Calculated properties

* Si vacancy on Ni/Si-terminated δ-Ni2Si(001), bulk-terminated, minimum-surface-energy termination: DFT (r2SCAN) (remark: this method missed its lab check on pure metals' adatoms; its lowest form is Si vacancy plus Ni vacancy plus Ni adatom; a lower form of the defect may exist; may not be converged with the cell's size; this ideal face wouldn't be stable in equilibrium) migration energy E_m for motion along [010] 0.97 eV, relative saddle energy (path ∥ [010], unreconstructed defect taken as zero) 0.82 eV
* OH/H-terminated Si(100)-(2×1) (one of each per dimer, all OH on the same side of the dimer row), Zr atom (bonded to 4 Cl, and to 2 O of the surface) of intact adsorbed ZrCl4, adsorbate coverage of 0.85 per nm²: r2SCAN on r2SCAN+rVV10 geometries (remark: less sure, as electrons probably drifted into a level that the hole pulls down) Zr Bader charge (core-hole state, incl. hole charge) 2.32 e, Bader electrons gained by the adsorbate upon core-hole creation (overestimates the charge transfer) 0.33
* wurtzite CoO(0001) with 5.7 bridging OH per nm² (a model of cobalt's native oxide), reaction [C6H5N]H* + MoCl5 → [C6H5N]MoCl4* + HCl at a full inhibitor layer of aniline (bound by aniline + OH* → C6H6N* + H2O; 3.6 per nm²), 1.40 nm² cell: r2SCAN+rVV10 (remark: not checked against measurements; from a constrained structure, not a true saddle; its electronic state is in doubt; the adsorbed precursor is ionized, so this holds only at about one per cell) transition-state energy relative to the adsorbed state 0.61 eV
* (Si2Ga)≡N• dangling bond near the Si3N4/polar GaN interfaces, 1.3 Å into the amorphous Si3N4 from interface 1, the Ga face, (0001), of GaN against Si3N4, total charge +1, reaction: N-H + H on an anion → bare N + H2: r2SCAN + harmonic transition-state theory (remark: one path at one site in one model; more than one step, with one saddle converged; a lower spin state wasn't relaxed; no saddle lies above both ends; only H's modes are counted, with one too many at the saddle; no tunnelling; not checked against measurements) forward H/D kinetic isotope effect at 125 °C 5.2, forward H/D kinetic isotope effect at 400 °C 2.2
* Al3Sc (space group Pm-3m), free-standing 1.89 nm thick (111) film, 8 atomic layers, with 3.5 O atoms/nm² adsorbed in an ordered layer on the top face, 300 K, current along [10-1]: RPBE on rescaled r2SCAN geometries (remark: not checked against measurements) G_ball/W (ΔE_F = -0.2 eV) 9.83 G₀/nm, G_ball/W (ΔE_F = -0.1 eV) 8.49 G₀/nm, G_ball/W (ΔE_F = +0.1 eV) 7.80 G₀/nm, G_ball/W (ΔE_F = +0.2 eV) 8.72 G₀/nm
* Si(OSiH3)(GeH3)2-GeH3 + H2O2 reaction in water (Si–Ge bond oxidation, cluster model of SiGe under native oxide), extra explicit H2O: 3, etchant: 1 mol/L, reaction type: multistep oxidation: LC-ωPBE-D3(BJ)/SMD//B3LYP-D4 (remark: this method missed its lab check) Gibbs energy change ΔG for forming the prereaction complex from the separated reactants at 25 °C 29.9 kJ/mol, Gibbs free energy change for forming the intermediate adduct from the separated reactants at 25 °C 88.5 kJ/mol, Gibbs energy of the second transition state relative to the separated reactants (Ge-O forms, Si-Ge breaks, O-O breaks and 2 H transfers, 25 °C) 121.9 kJ/mol, G_rel of the product complex (25 °C, reference: infinitely separated reactants) -418.3 kJ/mol
* reaction 3 MoI4(g) + 7 SiHCl3(g) + H2(g) → Mo3Si(s) + 6 SiCl2I2(g) + 9 HCl(g): RPBE//rev-vdW-DF2 (remark: this method missed its lab check, putting depositions too far uphill) electronic energy of reaction 2.16 eV, free energy of reaction, ΔG_r, at 200 °C and a partial pressure of 1 bar for each gas -0.14 eV, free energy of reaction, ΔG_r, at 300 °C and a partial pressure of 1 bar for each gas -0.59 eV, free energy of reaction, ΔG_r, at 400 °C and a partial pressure of 1 bar for each gas -1.04 eV
* 5-layer WSe2 with AbA BaB AbA BaB AbA stacking, stacking written from the bottom layer up, anion sites capitalized: HSE06 on r2SCAN+rVV10 geometries (remark: not checked against measurements) conduction band edge at a fraction 0.53 of the path from Γ to K with respect to the vacuum level above the slab -3.638 eV, contribution of layer 1 from the bottom to the conduction band minimum 9 %, contribution of layer 2 from the bottom to the conduction band minimum 25 %, contribution of layer 3 from the bottom to the conduction band minimum 33 %, contribution of layer 4 from the bottom to the conduction band minimum 25 %, contribution of layer 5 from the bottom to the conduction band minimum 9 %